Calculated properties

HISS gives Ti3Mo2 (R-3m) (+1% biaxial strain in the (0001) plane) (remark: without LO-TO splitting) a highest zone-center phonon of 281 cm-1. DFT-PBEsol gives HfGeO4 (Pmn21) an electron effective mass of 0.38 m_e. DFT (r2SCAN) gives Ga2S2Te (Cc, monoclinic) (under uniaxial strain of -1.5% in the [100] direction) an energy relative to the unstrained cell of 0.993 meV/atom and a uniaxial stress, positive in tension of -0.828 GPa. WC predicts that Ca3CdF8 (Pm-3m, cubic) has an energy of mixing from CaF2 and CdF2 in the Fm-3m structure of 1.863 meV/atom. evGW0@PBEsol predicts that BiHf2NaO6 (Imm2, orthorhombic) (under uniaxial strain of -2% in the [001] direction) has a calculated smallest direct gap of 4.520 eV. DFT-PBEsol predicts that Mg2CdZnSe4 (P3m1) has an electron effective mass of 0.12 m_e. DFT (r2SCAN) gives SnGe (R-3m) (at 1 GPa) a change in volume of -1.870 %. SG4 predicts that LiNi2P2 (I4/mmm, tetragonal) (+4.5% equibiaxial strain in (001)) has a density of states within about 0.2 eV of the Fermi level of 0.502 states/eV per atom, an energy relative to the unstrained cell of 28.71 meV/atom and a mean in-plane stress, positive in tension of 7.757 GPa.